## NbSeS [P-6m2]
GFN1-xTB (tight binding) results
volume: 17.0 Å³ per atom